Computed values

compound & system & method & remark & ¹¹⁵In C_Q [MHz] \\
\hline
low-density non-crystalline InGaZnO₄ (mass density 5.53 g/cm³) & In atom (bonded to 4 O; 2.79 Å from the defect) at an O vacancy (charge +2; the missing O was bonded to 2 In, 1 Ga and 1 Zn; nearest metals Ga at 2.0 Å, Zn at 2.0 Å, In at 2.2 Å, In at 2.7 Å and In at 2.8 Å) & LAK on r2SCAN geometries & such values missed their lab check, which had only other elements; a learned potential made the glass & 236 \\